DFT results

| formula | symmetry | functional | result |
|---|---|---|---|
| monoclinic rubidium lanthanum tungstate | C2/m | r²SCAN | root mean square displacement (RMSD) of Rb along the crystallographic a axis at 298 K 0.102 Å; root-mean-square displacement of rubidium atoms along b at 298 K 0.136 Å; root-mean-square displacement of rubidium along the c axis at 298 K 0.102 Å; root mean square displacement (RMSD) of La along the crystallographic a axis at 298 K 0.079 Å; root-mean-square displacement of lanthanum atoms along b at 298 K 0.073 Å; root-mean-square displacement of lanthanum along the c axis at 298 K 0.081 Å |
| LiSmEu2O4 | Pnma | r²SCAN | root mean square displacement (RMSD) of Li along the crystallographic a axis at 298 K 0.093 Å; root-mean-square displacement of lithium atoms along b at 298 K 0.103 Å; root-mean-square displacement of lithium along the c axis at 298 K 0.086 Å; root mean square displacement (RMSD) of Sm along the crystallographic a axis at 298 K 0.069 Å; root-mean-square displacement of samarium atoms along b at 298 K 0.061 Å; root-mean-square displacement of samarium along the c axis at 298 K 0.066 Å |
| tetragonal Ba2GaMoO6 | I4/mmm | r²SCAN+U | root-mean-square displacement of barium along the c axis at 298 K 0.072 Å; rms vibrational amplitude of barium in a direction perpendicular to c at 298 K 0.069 Å; root-mean-square displacement of gallium along the c axis at 298 K 0.072 Å; rms vibrational amplitude of gallium in a direction perpendicular to c at 298 K 0.061 Å; root-mean-square displacement of molybdenum along the c axis at 298 K 0.053 Å; rms vibrational amplitude of molybdenum in a direction perpendicular to c at 298 K 0.053 Å |
| tetragonal MgInGaSe4 | I-4 | r²SCAN+rVV10 | root-mean-square displacement of selenium along the c axis at 298 K 0.112 Å; rms vibrational amplitude of selenium in a direction perpendicular to c at 298 K 0.110 Å |